DFT results

Crystal  Symmetry  Case  Functional  Remark  Result
Ru  P63/mmc  Mo on Ru's site  r2SCAN + defect scattering theory  -  Tr(Δρ_0)/(3c) (c → 0) 1.25 μΩ cm per at.%; specific residual resistivity along the a axis (dilute limit) 1.34 μΩ cm per at.%; residual resistivity increase per at.% of defects along [001], dilute limit 1.07 μΩ cm per at.%
Ge (germanium)  -  vanadium interstitial migration, path: the lowest for long-range travel, charge +2  r2SCAN meta-GGA  -  migration energy barrier 1.00 eV
2H-WS2:P (P63/mmc, [P] = 7.7×10²⁰ cm⁻³, 2.08% of S sites)  -  non-SOC calculation, bulk layered phase, ordered array of charge-neutral dopants, undoped lattice constants from r2SCAN+rVV10  TASK on r2SCAN+rVV10 geometries  the same calculation in HSE06 missed its lab check  hole optical mass 0.790 m₀; unscreened plasma frequency 1.16 eV
freestanding Hf0.5Zr0.5O2 membrane with (112) faces and 8 cation layers, derived from the tetragonal P42/nmc polymorph  -  3 NH3 adsorbed on each side of the slab per 37 Å² cell, Hf and Zr on alternating planes, indexed to a 3.6 × 3.6 × 5.2 Å bulk cell  r2SCAN+rVV10  not checked against measurements; it may have no barrier to the lower form; only metastable  surface stress along the 5.06 Å cell edge (tensile positive) -2.54 N/m; surface stress perpendicular to the 5.06 Å cell edge (tensile positive) 1.28 N/m; absolute off-diagonal component of the surface stress tensor, with one axis along the 5.06 Å cell edge 0.03 N/m
GaN (gallium nitride)  -  arsenic–vacancy complex (AsN–VN), charge 0, spin 1/2, about Cs symmetry, nucleus: Ga with 2 N at 1.96 to 1.97 Å, 1 As at 2.31 Å and 1 Ga at 2.61 Å, 3.15 Å from the atom with the most spin  HSE06 hybrid DFT  the isotropic part lacks core polarization  Fermi contact term for ⁶⁹Ga 1053 MHz; Ga-69 dipolar hyperfine constant A_dip (A∥ = A_iso + 2A_dip) 33.6 MHz
adsorbed layer of SiH on Si-terminated MnP-type RhSi(011), indexed with b < a < c  -  cell cross-section 1.58 nm^2  RPBE//rev-vdW-DF2  not checked against measurements  adsorbate formation energy averaged over the layer, 13.3 nm⁻², with chemical potentials set by SiH4(g) and H2(g) 0.04 eV
melt-quenched amorphous InGaZnO4 (quench rate 3 K/ps)  -  O atom (bonded to 3 Ga; 3.56 Å from the defect) at an O vacancy holding one H (charge -1; as H on metal; the missing O was bonded to 1 In, 1 Ga and 2 Zn; nearest metals Ga at 1.2 Å, Ga at 1.7 Å, Ga at 2.8 Å, Zn at 3.0 Å and In at 3.3 Å)  r2SCAN meta-GGA  such values missed their lab check; a learned potential made the glass; it may ionize in a larger cell; metals trap two of the electrons, and in HSE06 such forms are almost never as stable as charge +1  ¹⁷O C_Q 3.69 MHz; quadrupole asymmetry parameter η 0.84
GaAs (gallium arsenide)  -  yttrium substitutional on gallium (YGa), neutral defects at 1e20 cm⁻³  r2SCAN + T-matrix and Boltzmann transport  this method missed its lab check  mean rate of pure mass-difference scattering of phonons by defects at 0.5 THz 0.00085 ns⁻¹; mean rate of pure mass-difference scattering of phonons by defects at 1 THz 0.018 ns⁻¹; mean rate of pure mass-difference scattering of phonons by defects at 1.5 THz 0.16 ns⁻¹; mean rate of pure mass-difference scattering of phonons by defects at 2 THz 1.5 ns⁻¹; mean rate of pure mass-difference scattering of phonons by defects at 3 THz 2.5 ns⁻¹; mean rate of pure mass-difference scattering of phonons by defects at 4 THz 0.45 ns⁻¹
the aqueous oxidation of the Ge-Ge bond of GeF3-GeH3 (a cluster model of germanium) by H2O2  -  3 further explicit waters, etchant at 1 mol/L, multistep oxidation  PBE0-D3(BJ)/SMD//B3LYP-D4  this method missed its lab check  ΔG_PC relative to isolated reactants (T = 25 °C) -345.5 kJ mol⁻¹
the gas-phase oxidative addition Rh(C2H4)2(acac) + SiH4 → RhH(C2H4)2(SiH3)(acac)  -  acac: acetylacetonate  transition-state theory with Eckart tunneling on PW6B95-D3(BJ)//ωB97X-D3(BJ)  the same calculation in ωB97M-V missed its lab check on rates; may be far slower at low pressure  log10 k at 100 °C (high-pressure limit, k in cm³ molecule⁻¹ s⁻¹) -18.2; log10 k at 200 °C (high-pressure limit, k in cm³ molecule⁻¹ s⁻¹) -17.2; log10 k at 300 °C (high-pressure limit, k in cm³ molecule⁻¹ s⁻¹) -16.5; log10 k at 400 °C (high-pressure limit, k in cm³ molecule⁻¹ s⁻¹) -16.0
SiO2 on Si0.75Ge0.25(001) biaxially strained to the Si lattice constant  -  Si atom (bonded to 4 O at 1.61 to 1.64 Å; 3.3 Å from the defect's centre; 3.0 Å into the amorphous SiO2 from the interface) at interstitial H (charge +1; 4.5 Å into the amorphous SiO2 from the interface) in a stack  HSE06 hybrid DFT  one small model of the interface; the alloy is an ordered stand-in  Si IAO charge (ground state) 1.84 e
reaction SiH3SiH2SiH2* → SiH2SiH2* + SiH3* on Si-terminated PtSi(011) (axes b < a < c)  -  -  optB88-vdW//rev-vdW-DF2  not checked against measurements  ΔE_r (each adsorbed species calculated separately) -1.29 eV
gas-phase dissociative electron attachment e⁻ + EtCOMe → CH3CHC(O)CH3 + H⁻  -  parent molecule: 2-butanone  r2SCAN-D4//ωB97X-D3(BJ)  not checked against measurements  E_th (thermochemical, 0 K) 2.90 eV
replacement of H2O in [GaF3(H2O)3] by F⁻ to form [GaF4(H2O)2]⁻ in aqueous solution  -  -  PBE0-D3(BJ)/SMD//B3LYP-D4 with 12 explicit outer waters  the same calculation in ωB97M-V/SMD missed its lab check; the method's mean absolute error on like measurements is 2.2 log units  common logarithm of the equilibrium binding constant at 25 °C 1.9
missing oxygen atom in amorphous In-Ga-Zn oxide with In, Ga and Zn in the atomic ratio 1:2:1  -  model 2 (171 atoms/cell)  HSE06 + transition-state theory with r2SCAN prefactors  a learned potential made the glass; not checked against measurements; corrected for the glass's own relaxation  activation energy of the defect's diffusivity at charge +2, 100 to 400 °C 1.18 eV; log10 of the diffusion pre-exponential factor D_0 in cm²/s, charge state +2, 100 to 400 °C -2.8
uncovered (110) face of molybdenum  -  C atom (in C6H6N; bonded to H and 2 C, and to 2 Mo of the surface; one of 2 alike) of the adsorbed product of the step aniline → NHPh* + H* (aniline dissociates at a bond to H), adsorbate coverage of 0.89 per nm²  r2SCAN on r2SCAN+rVV10 geometries  the product may have lower forms  net Bader charge of the carbon atom in the ground state -0.17 e; final-state partial charge on C from Bader analysis, including the charge of the core hole -1.25 e; ΔN_Bader of the adsorbate (core-hole state minus ground state, overestimates charge transfer) 0.82; spread of initial-state C 1s binding-energy shifts over like sites (maximum minus minimum) 0.05 eV
clean (111) facet of Pt  -  reaction Mo(NtBu)2(NMe2)2 → Mo(NtBu)2(NMe2)* + NMe2* (Mo(NtBu)2(NMe2)2 = bis(tert-butylimido)bis(dimethylamido)molybdenum), simulation cell cross-section 1.07 nm²  RPBE//r2SCAN+rVV10  not checked against measurements; its electronic state is in doubt  adsorbed-product state energy with respect to the isolated reactants (with annealing of the surface) 0.86 eV
non-crystalline Si3N4 with 4.3 surface NH2 and 4.3 surface NH per square nanometer  -  HfCl4 adsorbed on a full inhibitor layer of 2,2,6,6-tetramethyl-3,5-heptanedione (enol) (bound by Hthd + NH2* → C11H19O2* + NH3; 1.7 per nm²), less one molecule per cell,, simulation cell cross-section 1.16 nm²  ωB97M-V//r2SCAN+rVV10  not checked against measurements; one patch of a glass that a learned potential made; the reference layer relaxed to a lower form; the slab has a lower form  molecular E_ads, negative for exothermic adsorption -2.26 eV
GeH2⁻ + Cl dissociation channel of electron attachment to an isolated GeH2Cl molecule  -  -  ωB97M-V//ωB97X-D3(BJ)  not checked against measurements  E_th (thermochemical, 0 K) 1.97 eV
thermal ALD of TiSi2 on Si-terminated C54-TiSi2(111) from Ti(N(CH3)2)2Cl2, then Si2Cl6, then H2  -  doses: 10 Pa for 2 s then 100 Pa for 10 s then 100 Pa for 10 s, with 5 s purges  a mean-field microkinetic model on rev-vdW-DF2 (worse than guessing on published processes)  this model missed its lab check; growth from the precursor alone may be false; the model has no sink for the precursor's carbon, so any that stays limits growth; saturation is unsure, as dense layers rebuild the surface; no growth of TiSi2, with solid C favoured; that may be false, as this functional puts deposition too far uphill; the precursor alone deposits more if its residues can form a compound  net Si gain per ALD cycle at a substrate temperature of 300 °C 0.014 atoms/nm²; net Ti gain per ALD cycle at a substrate temperature of 300 °C 0.0067 atoms/nm²; net Si gain per ALD cycle at a substrate temperature of 400 °C 0.048 atoms/nm²; net Ti gain per ALD cycle at a substrate temperature of 400 °C 0.025 atoms/nm²
a-HfO2 (6.7 OH/nm²)  -  H2 adsorbed on a full inhibitor layer of butylphosphonic acid (bound by BuPO3H2 + OH* → PC4H10O3* + H2O; 3.3 per nm²), simulation cell cross-section 1.19 nm²  r2SCAN+rVV10  one patch of a glass that a learned potential made  adsorption-induced change in cell dipole moment, positive with the positive end outward 0.00 e Å; zero-point vibrational energy correction to E_ads 0.01 eV; adsorption entropy ΔS_ads at 250 °C and 1 bar, harmonic approximation -40 J/(mol K)
hydroxylated β-Ga2O3(010) with 5.8 terminal and 5.8 bridging OH/nm²  -  reaction O-H* + GaEt3 → O-GaEt2* + C2H6 (first ligand exchange), periodic surface cell, 1.37 nm²  transition-state theory on ωB97M-V//r2SCAN+rVV10  r2SCAN+rVV10 missed its lab check on barriers; a lower path may exist  log10 k_ads→TS (k in s⁻¹) at 100 °C 1.8; log10 k_ads→TS (k in s⁻¹) at 200 °C 4.1; log10 k_ads→TS (k in s⁻¹) at 300 °C 5.5; log10 k_ads→TS (k in s⁻¹) at 400 °C 6.6
amorphous In-Ga-Zn oxide (In:Ga:Zn = 4:1:1)  -  In atom (bonded to 5 O and 1 H; to 6 O without the defect; 2.10 Å from the defect) at an O vacancy holding one H (charge +1; as H on metal; the missing O was bonded to 3 In and 1 Zn; nearest metals Zn at 1.9 Å, In at 2.1 Å, In at 2.2 Å, In at 2.4 Å and In at 3.6 Å)  LAK on r2SCAN geometries  such values missed their lab check, which had only other elements; a learned potential made the glass; the sign means little, as η is near 1  QCC C_Q for In-115 139 MHz
methylated amorphous SiO2 (a model of SiOCH), with 2.8 Si-CH3 and 1.4 OH per nm²  -  reaction O-H* + MoCl5 → O-MoCl4* + HCl at a full inhibitor layer of bis(dimethylamino)dimethylsilane (bound by SiMe2(NMe2)2 + H* → SiC4H12N* + C2H7N; 0.7 per nm²), 1.45 nm² cell, gas at 10 Pa  transition-state theory on HSE06-D3(BJ)//r2SCAN+rVV10  not checked against measurements; one patch of a glass that a learned potential made; the slab may have a lower form; with estimated vibrations  −k_B d ln k_des/d(1/T) of the gaseous product at 400 °C 0.12 eV; log10 of the rate coefficient for desorption of the gaseous product in s⁻¹ at 400 °C 12.9